{"compound": "triclinic C₉H₈INO₂S", "space_group": "P1̄", "method": "r²SCAN+rVV10", "electron band mass [mₑ]": 4.60}
{"compound": "MnInPuCl6", "space_group": "P-31c", "method": "r²SCAN+U", "net magnetic moment μ [Bohr magnetons per atom]": 0.0}
{"compound": "tetragonal SnZn₂Mg₃", "space_group": "P4/mmm", "method": "r²SCAN", "plasma frequency ωp [eV]": 8.47, "rms electron group velocity at EF [×10⁵ m/s]": 12.6, "ρ0 × λ [×10⁻¹⁶ Ω m²]": 9.23, "plasma frequency along the direction where it is lowest [eV]": 7.74, "plasma frequency along the direction where it is highest [eV]": 8.81, "electrical resistivity times electron mean free path (ρ·λ) for transport along the best axis [×10⁻¹⁶ Ω m²]": 8.79}
{"compound": "orthorhombic ScK₃Sb₂", "space_group": "Ibam", "method": "r²SCAN+rVV10", "volume [Å3/atom]": 39}